{"compound": "AlCu", "space_group": "P-6m2", "system": "+1.6% biaxial strain in the (0001) plane", "method": "vdW-DF2", "D(E) averaged from about 0.2 eV below to about 0.2 eV above EF [states/eV per atom]": 0.294, "strain-induced change in total energy [meV atom⁻¹]": 2.179, "mean biaxial stress (tension positive) [GPa]": 1.611}
{"compound": "CaTi2Pb2", "space_group": "P4/nmm", "method": "PBE", "D(E) averaged from about 0.2 eV below to about 0.2 eV above EF [states/eV per atom]": 1.663}
{"compound": "hcp Sn", "space_group": "P63/mmc", "method": "LDA", "D(E) averaged from about 0.2 eV below to about 0.2 eV above EF [states/eV per atom]": 0.562}
{"compound": "MoRuSe2Te2", "space_group": "P2/m", "system": "at 4 GPa", "method": "LDA", "D(E) averaged from about 0.2 eV below to about 0.2 eV above EF [states/eV per atom]": 0.436}
{"compound": "LaCoO3", "space_group": "Imma", "system": "-4.5% biaxial strain in the (010) plane", "method": "PBE", "D(E) averaged from about 0.2 eV below to about 0.2 eV above EF [states/eV per atom]": 0.477, "spin polarisation near the Fermi level [%]": -49.08, "maximum spin magnetic moment on a single atom [Bohr magnetons]": 0.582}
{"compound": "AlB2-type ZrB2", "system": "under uniaxial strain of +1.2% in the [11-20] direction", "method": "r2SCAN", "D(E) averaged from about 0.2 eV below to about 0.2 eV above EF [states/eV per atom]": 0.102, "strain-induced change in total energy [meV atom⁻¹]": 2.440, "uniaxial stress (tension positive) [GPa]": 6.338}
{"compound": "NbWMo2S5Se3", "system": "sheet", "method": "vdW-DF-cx", "D(E) averaged from about 0.2 eV below to about 0.2 eV above EF [states/eV per atom]": 0.348}
{"compound": "CrAl3", "space_group": "Pm-3m", "system": "with the lattice vectors of CrIr3", "method": "PBE", "D(E) averaged from about 0.2 eV below to about 0.2 eV above EF [states/eV per atom]": 0.391, "average vF [10⁵ m/s]": 5.448, "spin polarisation near the Fermi level [%]": -3.66, "maximum spin magnetic moment on a single atom [Bohr magnetons]": 2.195}
{"compound": "In2NAs", "space_group": "P3m1", "method": "PW91", "D(E) averaged from about 0.2 eV below to about 0.2 eV above EF [states/eV per atom]": 0.201, "average vF [10⁵ m/s]": 3.425}
{"compound": "Ta3Hf2N5", "space_group": "Amm2", "method": "r2SCAN", "D(E) averaged from about 0.2 eV below to about 0.2 eV above EF [states/eV per atom]": 0.464}
{"compound": "NbRuO4", "space_group": "Cmmm", "system": "+0.5% isotropic strain within the (010) plane", "method": "PBE", "D(E) averaged from about 0.2 eV below to about 0.2 eV above EF [states/eV per atom]": 0.669}
{"compound": "PbSiGe2", "space_group": "P-4m2", "method": "LAK", "D(E) averaged from about 0.2 eV below to about 0.2 eV above EF [states/eV per atom]": 0.052}
{"compound": "In2GaP2Bi", "space_group": "P3m1", "method": "LDA", "D(E) averaged from about 0.2 eV below to about 0.2 eV above EF [states/eV per atom]": 0.033}
{"compound": "TaVS2Se2", "space_group": "P3m1", "method": "PBE+D3(BJ)", "D(E) averaged from about 0.2 eV below to about 0.2 eV above EF [states/eV per atom]": 0.607, "spin polarisation near the Fermi level [%]": -20.24, "maximum spin magnetic moment on a single atom [Bohr magnetons]": 0.800}
{"compound": "ReRu", "space_group": "P3m1", "system": "-3% isotropic strain within the (0001) plane", "method": "PBEsol", "D(E) averaged from about 0.2 eV below to about 0.2 eV above EF [states/eV per atom]": 0.744, "strain-induced change in total energy [meV atom⁻¹]": 67.79, "mean biaxial stress (tension positive) [GPa]": -27.80}
{"compound": "orthorhombic WB", "system": "uniaxial [001] strain of +1.5%, laterally clamped", "method": "rev-vdW-DF2", "D(E) averaged from about 0.2 eV below to about 0.2 eV above EF [states/eV per atom]": 0.400, "average vF [10⁵ m/s]": 6.619}
{"compound": "PtPd2NiSi4", "space_group": "Pm", "system": "at 3 GPa", "method": "PBE", "D(E) averaged from about 0.2 eV below to about 0.2 eV above EF [states/eV per atom]": 0.278}
{"compound": "TiW", "space_group": "Cmmm", "system": "-2% isotropic strain within the (001) plane", "method": "PBEsol", "D(E) averaged from about 0.2 eV below to about 0.2 eV above EF [states/eV per atom]": 1.399, "average vF [10⁵ m/s]": 4.115, "mean biaxial stress (tension positive) [GPa]": -6.501}
{"compound": "RuNiSi4", "space_group": "P4/mmm", "method": "PBE", "D(E) averaged from about 0.2 eV below to about 0.2 eV above EF [states/eV per atom]": 0.355}
{"compound": "TaMoCo6", "space_group": "P-6m2", "system": "-0.75% isotropic strain within the (0001) plane", "method": "r2SCAN", "D(E) averaged from about 0.2 eV below to about 0.2 eV above EF [states/eV per atom]": 0.890, "strain-induced change in total energy [meV atom⁻¹]": 2.337, "mean biaxial stress (tension positive) [GPa]": -4.500}
{"compound": "Co3In2S2", "space_group": "R-3m", "system": "+0.75% shear strain between [0001] and [11-20]", "method": "PBEsol", "D(E) averaged from about 0.2 eV below to about 0.2 eV above EF [states/eV per atom]": 0.718, "strain-induced change in total energy [meV atom⁻¹]": 0.128, "shear stress τ [GPa]": 0.382}
{"compound": "TaNbN", "space_group": "P31m", "method": "r2SCAN", "D(E) averaged from about 0.2 eV below to about 0.2 eV above EF [states/eV per atom]": 0.340}
{"compound": "B2 AgCd", "method": "PBEsol", "D(E) averaged from about 0.2 eV below to about 0.2 eV above EF [states/eV per atom]": 0.244, "average vF [10⁵ m/s]": 14.73}
{"compound": "NaCl-type YAs", "method": "PW91", "D(E) averaged from about 0.2 eV below to about 0.2 eV above EF [states/eV per atom]": 0.109}
{"compound": "delta-WN", "space_group": "P-6m2", "system": "-2.25% biaxial strain in the (0001) plane, other dimensions held", "method": "r2SCAN", "D(E) averaged from about 0.2 eV below to about 0.2 eV above EF [states/eV per atom]": 0.469, "average vF [10⁵ m/s]": 7.693, "strain-induced change in total energy [meV atom⁻¹]": 29.76, "mean biaxial stress (tension positive) [GPa]": -21.75}
{"compound": "TiP", "space_group": "Fm-3m", "method": "PBE", "D(E) averaged from about 0.2 eV below to about 0.2 eV above EF [states/eV per atom]": 0.628, "average vF [10⁵ m/s]": 5.231}
{"compound": "Na3MoI6", "space_group": "Fm-3m", "system": "P = 15 GPa", "method": "LDA", "D(E) averaged from about 0.2 eV below to about 0.2 eV above EF [states/eV per atom]": 0.594}
{"compound": "MnPtAs", "space_group": "F-43m", "system": "with the lattice vectors of MnPtSb", "method": "LDA", "D(E) averaged from about 0.2 eV below to about 0.2 eV above EF [states/eV per atom]": 0.346, "average vF [10⁵ m/s]": 5.687, "spin polarisation near the Fermi level [%]": 53.97, "maximum spin magnetic moment on a single atom [Bohr magnetons]": 3.819}
{"compound": "Mn4InAlC2", "space_group": "P-6m2", "method": "PBE", "D(E) averaged from about 0.2 eV below to about 0.2 eV above EF [states/eV per atom]": 0.660, "spin polarisation near the Fermi level [%]": -19.78, "maximum spin magnetic moment on a single atom [Bohr magnetons]": 2.140}
{"compound": "RuAl", "space_group": "P2_13", "method": "PBEsol", "D(E) averaged from about 0.2 eV below to about 0.2 eV above EF [states/eV per atom]": 0.762}
{"compound": "γ′-TiCo3", "method": "SCAN", "remark": "doubtful", "D(E) averaged from about 0.2 eV below to about 0.2 eV above EF [states/eV per atom]": 0.729, "average vF [10⁵ m/s]": 2.941, "spin polarisation near the Fermi level [%]": -93.50, "maximum spin magnetic moment on a single atom [Bohr magnetons]": 1.243}
{"compound": "ZnSiPSb", "space_group": "Pmm2", "method": "revPBE", "remark": "doubtful", "D(E) averaged from about 0.2 eV below to about 0.2 eV above EF [states/eV per atom]": 0.156}